Simulation summary

formula  symmetry  case  theory  remark  result
AlBNP  No. 187  -  LDA  -  volume 14.0 Å³/atom
CdMgBr2I2  Pmm2  S substituting for I (next to 2 Cd), 1 in 8  PBE+D3(BJ)  -  calculated widest gap near the Fermi level 2.066 eV; calculated gap between filled and empty levels 0.000 eV
Bi3GeSbTe7  No. 156  -  rVV10  -  lattice constant a 4.438 Å; lattice constant c 24.17 Å
GaN2OP(010) slab  No. 8  t_film = 8.8 Å  PBE0@PBE  -  calculated smallest direct gap 5.247 eV
GaLi2SbZn2  No. 6  neutral Sb_Zn (site 5 of 6), 36-atom supercell, referenced to the pure elements  PBE  -  formation energy 0.70 eV
Fe6As2P  P-6  -  revPBE  doubtful: it includes the strain energy of another functional's geometry  formation energy -0.14 eV/atom
ordered W0.5Mo0.5Te2  No. 31  isolated sheet, 1L nanosheet  PBE+D3(BJ)  -  mean distance to the nearest neighbour 2.735 Å; height between the outermost atoms 4.160 Å; lattice constant a 3.425 Å; lattice constant b 6.273 Å
hcp Y  No. 194  neutral Y_i, supercell size: 36 atoms  PBEsol  -  largest shift of a host atom 0.395 Å
AlAs4Ga4Sb(010) slab  No. 8  t_film = 8.2 Å  PBEsol  -  calculated smallest direct gap 0.863 eV
GaPSZn  No. 160  N_S, 1 out of 7  vdW-DF2  doubtful: it includes the strain energy of another functional's geometry  substitution energy 2.56 eV
tetragonal LaC2  I4/mmm  neutral O interstitial, 24-atom cell  PBE  -  largest shift of a host atom 0.329 Å
Ba2SrTi3O9  Pm  neutral Ba vacancy (site 1 of 2), 30-atom cell, from the pure elements  r²SCAN+D3(BJ)-ATM  doubtful: it includes the strain energy of another functional's geometry  formation energy 10.00 eV